Computed values

Within DFT (r2SCAN), oxygen interstitial in a-InGaZnO₄ (charge 0, as a peroxide ion, with O bonded to Ga at 1.96 Å, Zn at 2.07 Å, In at 2.38 Å, and O bonded to Ga at 2.05 Å, Ga at 2.12 Å, In at 2.38 Å) (remark: a learned potential made the glass) is found to have an internuclear separation of the bonded O–O pair of 1.476 Å, a highest harmonic frequency from a partial Hessian of the defect atoms only of 867 1/cm and a mean atoms-in-molecules (AIM) charge of that oxygen of -0.72 e.